Computed values

orthorhombic Ba2Ga3Si in Fmmm, #69, As replacing Si, 1 out of 4 by r2SCAN+SOC => density of states within about 0.4 eV of the Fermi level 0.381 states/eV per atom
cubic USi3 in Pm-3m, #221, Zr replacing U, 1 out of 8 by HSE06 hybrid DFT => density of states within about 0.4 eV of the Fermi level 0.460 states/eV per atom
monoclinic Sr4In8O15N in Pm, #6 by PBEsol+SOC => largest spin moment on one atom 0.516 μB, largest orbital moment on one atom, in size 0.007 μB
tetragonal Zr4Ag in I4/mmm, #139, Au replacing Ag, 1 out of 5 by HSE06 hybrid DFT => substitution energy -1.04 eV